First-principles data

ordered Bi2Se1.5S1.5 [Pmc21]
functional: r²SCAN+D4
shear modulus: 15 GPa
Young's modulus: 39 GPa

Lu3SnC [Pm-3m], (3 1 0) facet
functional: r²SCAN+rVV10
work function: 3.32 eV